Computed values

LAK on r²SCAN geometries gives an In atom (neighbours O at 2.15, 2.16, 2.19, 2.19, 2.26 and 2.35 Å; nearest metal In at 3.30 Å; 4.85 Å from the defect) at an O vacancy (charge +1; the missing O was bonded to 1 In, 1 Ga and 2 Zn; nearest metals In at 1.7 Å, Ga at 2.0 Å, Zn at 2.3 Å, Zn at 2.6 Å and Ga at 3.5 Å) in a-InGaZnO4 model prepared by cooling at 3 K/ps (remark: a learned potential made the glass; this form is never the stable one in HSE06) a net s spin on the atom (in its PAW sphere) of 0.002 electrons, a net p spin on the atom (in its PAW sphere) of 0.000 electrons and a net d spin on the atom (in its PAW sphere) of 0.000 electrons.